Computed values

B2GP-PLYP-D3(BJ)//ωB97X-D3(BJ) gives the gas-phase dissociative electron attachment e⁻ + TeH(iPr) → Te(iPr)⁻ + H (remark: not checked against measurements) a thermodynamic energy threshold E_thr at 0 K of 0.92 eV.
ωB97X-D3(BJ) predicts that gaseous PH2(OH) (name: hydroxyphosphine) has a distance from central P to ligand H of 1.419 Å, a distance between the phosphorus and oxygen atoms of 1.658 Å, an angle H-P-H of 93 deg and an angle subtended at P by H and O of 99 deg.
DFT (r2SCAN) gives an O atom (neighbours Ga at 1.83 Å (which has 3 O), Ga at 1.85 Å (4 O), Zn at 2.04 Å (4 O); 3.05 Å from the defect) at an O vacancy holding one H (charge 0; as H on metal; the missing O was bonded to 2 Ga and 1 Zn; nearest metals Ga at 1.8 Å, Ga at 2.0 Å, Zn at 2.4 Å, Ga at 3.6 Å and Ga at 3.7 Å) in amorphous Ga-Zn mixed oxide with a molar Ga-to-Zn ratio of 1:1 (remark: a learned potential made the glass; this form is never the stable one in HSE06) a s-projected atomic spin population (PAW sphere) of 0.004 electrons and a p-orbital spin population in the atom's PAW sphere of 0.048 electrons.
DFT (r2SCAN) gives the N_O defect in a-In-Ga-Zn-O with a cation ratio of In:Ga:Zn = 1:2:1 (at an O site originally bonded to Ga at 1.82 Å, Ga at 1.90 Å, In at 2.20 Å) (remark: a learned potential made the glass; not checked against measurements, and a related check on crystals missed; the RPA puts such levels lower in energy; one site in one model) a trap depth E_c − E_t (+/-) of 0.83 eV.
ωB97M-V//ωB97X-D3(BJ) predicts that gas-phase elimination of an atomic chlorine anion from WSCl₂⁻ to leave WSCl (remark: not checked against measurements; a ground state's spin is unsure) has a dissociation energy (T = 0 K) of 3.07 eV.
DFT (r2SCAN) predicts that an oxygen divacancy (V_O–V_O) in monoclinic ordered Hf₀.₅Zr₀.₅O₂ (Pc) (polar orthorhombic phase, Hf and Zr in alternate (001) planes, charge -2, on the O site with 2 Hf at 2.04 to 2.13 Å and 1 Zr at 2.17 Å and the O site with 2 Hf at 2.13 to 2.25 Å and 2 Zr at 2.13 to 2.26 Å) (remark: the vacancy's electrons may be shared out unevenly) has a Bader charge of one O atom 3.4 Å from the defect center of -1.35 e, a Bader charge of one O atom 3.6 Å from the defect center of -1.37 e, a Bader charge of one O atom 3.7 Å from the defect center of -1.34 e, a Bader charge of one O atom 4.7 Å from the defect center of -1.33 e and a Bader charge of one O atom 5.2 Å from the defect center of -1.31 e.
CCSD(T)//ωB97X-D3(BJ) gives the electron-induced dipolar dissociation of gaseous TiO(OH)₂ into TiO(OH)⁺ and OH⁻ (remark: not checked against measurements; some of this molecule's thresholds have a large triples correction) a thermodynamic energy threshold E_thr at 0 K of 10.67 eV.
optB88-vdW//rev-vdW-DF2 gives the reaction CH3CH* → CH2CH* + H* on Cu(111) (remark: not checked against measurements) a ΔE_r (each adsorbed species calculated separately) of 0.16 eV.